{"compound": "CdCu2ZnO4", "space_group": "No. 111", "method": "HSE06", "mean atomic volume [Å3/atom]": 11.8}
{"compound": "ordered Mg0.5Zn0.5O", "space_group": "No. 115", "system": "(001) biaxial strain, ε = -1.5%", "method": "rigid-ion Morse (force field)", "mean atomic volume [Å3/atom]": 11.8}
{"compound": "In2BiSbS2", "space_group": "No. 8", "method": "DD-r2SCANH", "theoretical energy band gap [eV]": 1.51}
{"compound": "VFe3", "space_group": "No. 139", "method": "r²SCAN", "remark": "doubtful", "lowest optical phonon frequency at Γ (imaginary shown as negative) [cm^-1]": 169.9}
{"compound": "CdHgSTe", "space_group": "Pmm2", "method": "SOGGA", "theoretical energy band gap [eV]": 0.00}
{"compound": "PdPbF6", "space_group": "R-3", "method": "N12", "remark": "doubtful: it includes the strain energy of another functional's geometry", "formation energy [eV atom⁻¹]": -1.78}
{"compound": "Ti3S3Se2Te", "space_group": "R3", "system": "+1.2% uniaxial strain along [0001]", "method": "rVV10", "electronic DOS in a window of about ±0.2 eV centered on the Fermi energy [states/eV per atom]": 0.360, "E_strained − E_unstrained [meV per atom]": 0.406, "uniaxial tensile stress (negative in compression) [GPa]": 0.448}
{"compound": "NaBaSF", "space_group": "P4/nmm", "system": "+3.6% uniaxial strain along [001]", "method": "r²SCAN", "E_strained − E_unstrained [meV per atom]": 4.017, "uniaxial tensile stress (negative in compression) [GPa]": 1.649}